HISS gives S on O's site near the interface of amorphous HfO2 on monolayer MoS2 (5.5 Å into the amorphous HfO2 from interface 2, at a site bonded to 3 Hf) (remark: one site in one model; shallow levels aren't counted; a more oxidized form may be more stable; its depth differs with its charge) a stable charge with the Fermi level at the VBM of monolayer MoS2 of 4 e and a stable charge with the Fermi level at the CBM of monolayer MoS2 of 0.00 e.